monoclinic Cu8Mg4Ge4SbTe15 (Cm)
functional: HSEsol
volume: 27.6 Å³/atom

Sc5Ge3 (P63/mcm)
functional: r²SCAN, quasi-harmonic to first order
thermal expansion along c at 300 K by r2SCAN: 13.8 10⁻⁶/K

trigonal MgBe2As2 (P-3m1)
functional: r²SCAN+rVV10
formation energy: -0.45 eV/atom

orthorhombic BaIr2Ga2 (Fddd)
functional: r2SCAN
net magnetic moment: 0.00 μB/atom

cubic TaMn(111) slab (Pm-3m), without spin polarization
functional: r2SCAN
surface energy: 3.74 J/m2

monoclinic BiGaO4 (P2/c)
functional: r2SCAN
net magnetic moment: 0.00 μB/atom

rhombohedral Mg2NCl (R-3m)
functional: DD-RSH-CAM
theoretical band gap by DD-RSH-CAM: 4.55 eV

Dy6IrO12 (R-3)
functional: r²SCAN+rVV10
density: 8.91 g/cm³
energy above competing phases: -31 meV/atom

cubic AgGe32Si31 (P-43m)
functional: r2SCAN
formation energy: 0.05 eV/atom

cristobalite-type BAsO4
functional: HSE06
theoretical least direct gap: 7.24 eV

tetragonal Cu2MgSiSe4 (I-4)
functional: r2SCAN
electronic permittivity by r2SCAN: 7.36

Sr2SeBr2 (P-3m1)
functional: r²SCAN+rVV10
net magnetic moment: 0.00 μB/atom

tetragonal CuAlGeS4 (I-4), neutral V_S
functional: r²SCAN+rVV10
change of the net moment by a vacancy: 0.00 μB

monoclinic Y4ThN5 (C2/m)
functional: r2SCAN
bulk modulus: 170 GPa

gamma-SnF2 (P41212)
functional: r2SCAN
depth of the self-trapped hole's level: 2.34 eV
hole self-trapping energy: 0.76 eV

monoclinic Au(NO2)(NO3)4 (P2_1/c), start: r²SCAN
functional: GW (G₀W₀@r²SCAN)
theoretical band gap: 5.26 eV